Computed values

## Ge1 O6 Si2 (#21), +0.5% uniaxial strain along [001]
r²SCAN results
average volume per atom: 14.5 Å³ per atom

## Nb1 Re1 S2 Te2 (#187), at 2 GPa
PBE+D3(BJ) results
average volume per atom: 20.3 Å³ per atom

## Ag2 As1 Au1 S4 (#111)
PET-OMat-S (machine-learned potential) results
average volume per atom: 23.1 Å³ per atom

## W2MoO9 (Cmmm), -0.75% uniaxial strain along [001]
MACE-MPA-0 (machine-learned potential) results
average volume per atom: 15.5 Å³ per atom